{"formula": "Sc2C", "sg": "P-3m1", "case": "Na substituting for Sc, 1 in 18", "xc": "r2SCAN+SOC", "substitutional energy [eV]": 2.4}
{"formula": "AgPt", "sg": "P4/nmm, No. 129", "xc": "PBEsol", "average DOS within approximately ±0.2 eV of the Fermi level [states/eV per atom]": 0.884, "avg. Fermi velocity v_F [10⁵ m/s]": 4.013}
{"formula": "Sc2AgGa", "sg": "P4/mmm", "xc": "r2SCAN", "calculated VBM–CBM gap [eV]": 0.0}
{"formula": "Zr2Ni2GeSb", "sg": "Fdd2", "case": "Hf substituting for Zr, 1 in 8", "xc": "HSE06", "average DOS within approximately ±0.4 eV of the Fermi level [states/eV per atom]": 0.304}
{"formula": "Zn4HgSSe4", "sg": "R3m, No. 160", "xc": "HSE06", "calculated largest eigenvalue gap in the neighborhood of the Fermi level [eV]": 1.212, "calculated energy gap between occupied and unoccupied states [eV]": 1.212}
{"formula": "CoNb4Ta4", "sg": "I4/mmm, No. 139", "xc": "r2SCAN", "calculated VBM–CBM gap [eV]": 0.0}
{"formula": "VAg3SSe3", "sg": "R3m, No. 160", "case": "P_S, 1 out of 4", "xc": "LDA", "remark": "doubtful: it includes the strain energy of another functional's geometry", "substitutional energy [eV]": 1.4}
{"formula": "tetragonal perovskite PTO", "case": "Lu_Ti, 1 out of 8", "xc": "PET-OMat-S (machine-learned potential)", "substitutional energy [eV]": 0.1}
{"formula": "TaV5Nb", "sg": "P-1", "xc": "PET-OMat-S (machine-learned potential)", "isotropic aggregate V_S [km s⁻¹]": 1.743, "θ_D from the mean sound velocity [K]": 239.2}
{"formula": "NiRb3O2", "case": "slab cut parallel to the (100) plane, ~9 Å thick, outermost Rb replaced by Cs", "xc": "optB88-vdW", "WF [eV]": 1.1}
{"formula": "Zr2Hf3S6Te4", "sg": "Cm, No. 8", "case": "isolated sheet, 2-layer slab", "xc": "r2SCAN+D3(BJ)", "E_vac − E_CBM [eV]": 5.0}
{"formula": "Ti5Se8", "sg": "C2/m, No. 12", "xc": "HSE12s", "average DOS within approximately ±0.4 eV of the Fermi level [states/eV per atom]": 0.429}
{"formula": "Ag2Pd6B(111) slab", "sg": "Fm-3m, No. 225", "case": "slab thickness = 18.5 Å", "xc": "HSE12s", "calculated VBM–CBM gap [eV]": 0.0}
{"formula": "Mn5Si", "sg": "P4/mmm, No. 123", "xc": "PBEsol", "net magnetic moment μ [μ_B/atom]": 0.4}
{"formula": "AlCo2Tb2", "sg": "Immm, No. 71", "xc": "PBEsol", "remark": "doubtful: a reported test of magnetic order or of stability may not show what is said of it", "net magnetic moment μ [μ_B/atom]": 2.5}
{"formula": "In2Ni2Ca(001) slab", "sg": "C2/m, No. 12", "case": "slab thickness = 9.7 Å", "xc": "MACE-MPA-0 (machine-learned potential)", "surface formation energy [J/m^2]": 0.9}
{"formula": "SnSi6", "sg": "C2/m, No. 12", "case": "neutral V_Si (site 2 of 6), 42-site supercell, μ_Si at the Si-rich limit", "xc": "AM05", "remark": "doubtful: it includes the strain energy of another functional's geometry", "formation energy E_f [eV]": 3.2}
{"formula": "Ir3Fe", "sg": "P4/mmm, No. 123", "case": "Y_Ir (site 2 of 2), 1 out of 24", "xc": "SOGGA", "substitutional energy [eV]": 0.4}
{"formula": "Mg2HfO4", "sg": "C2/m", "case": "(100) surface, 15.8 Å film", "xc": "r2SCAN", "surface formation energy [J/m^2]": 0.8}
{"formula": "GaNi4Zr", "sg": "F-43m, No. 216", "case": "neutral Ga_Zr, 24 atoms per supercell, pure elements as reference", "xc": "PBEsol", "formation energy E_f [eV]": 1.7}
{"formula": "NiCuO2(100) slab", "sg": "C2/m, No. 12", "case": "slab thickness = 12.1 Å", "xc": "r2SCAN", "remark": "doubtful", "largest on-site spin moment [μB]": 1.558, "average DOS within approximately ±0.2 eV of the Fermi level [states/eV per atom]": 0.209, "degree of spin polarisation around E_F [%]": -28.94}
{"formula": "RuAg2Br6", "sg": "R-3, No. 148", "case": "isolated sheet, number of layers: 1", "xc": "rVV10+SOC", "net magnetic moment μ [μ_B/atom]": 0.2}
{"formula": "SnInPt2Ba", "sg": "P2_1/m, No. 11", "xc": "r2SCAN", "calculated VBM–CBM gap [eV]": 0.0}
{"formula": "MgCdSc3Ag", "sg": "I4/mmm", "xc": "HSE06", "average DOS within approximately ±0.4 eV of the Fermi level [states/eV per atom]": 0.588, "Hill-averaged shear modulus G_H [GPa]": 41.70, "polycrystalline Young's modulus (Hill) [GPa]": 103.8, "Poisson's ratio from the Hill-averaged bulk and shear moduli": 0.245, "longitudinal acoustic velocity (polycrystalline average) [km s⁻¹]": 5.049, "isotropic aggregate V_S [km s⁻¹]": 2.934}